Simulation summary

## trigonal SnTa (P-3m1)
r2SCAN results
E_form: 0.03 eV/atom

## cubic TiLa3O6 (F-43m)
r2SCAN+U results
magnetization M: 0.10 μB per atom

## orthorhombic Al5RhNiLa (Imm2)
r2SCAN results
shear modulus: 59 GPa
modulus of elasticity: 147 GPa

## orthorhombic Mn3Se2S (Cmcm)
r2SCAN+rVV10 results
E_form: -0.98 eV/atom

## cubic Cd4Ru3FeSc8 (Pm-3m)
r2SCAN results
shear modulus: 44 GPa
modulus of elasticity: 115 GPa

## orthorhombic VZrGe2 (Pbam)
r2SCAN results
E_form: -0.63 eV/atom

## monoclinic Pt4Ni9Ti11 (C2/c)
r2SCAN results
E_form: -0.63 eV/atom

## triclinic Mn4Co4Si7PN16 (P1)
r2SCAN results
E_form: -0.80 eV/atom